DFT results

r2SCAN+rVV10 predicts that acetone adsorbed on bare α-MoO3(010) (coverage 0.77 per nm², intact) has a shortest nonbonded distance from O of the adsorbed species to Mo of the substrate surface of 3.23 Å.